DFT results

At the PBE level, orthorhombic Li2VSe2 (I222) (remark: doubtful: it includes the strain energy of another functional's geometry) shows an energy of formation of -0.83 eV per atom.
At the PBE level, Cs2NbPAs (Immm) shows a density of 4.047 g/cm³, a mean distance to the nearest neighbour of 2.904 Å, a lattice constant a of 4.935 Å, a lattice constant b of 5.097 Å, a lattice constant c of 15.16 Å and a mean distance from the Nb site to its 4 nearest neighbours of 2.508 Å.
At the non-SCC DFTB (tight binding) level, rutile-type SiO2 shows an energy relative to the P3121 structure of 164.2 meV/atom.
At the LDA level, MgZn2O3 (Cm) (-1.6% biaxial strain in the (001) plane) shows a mean in-plane stress, positive in tension of -3.660 GPa.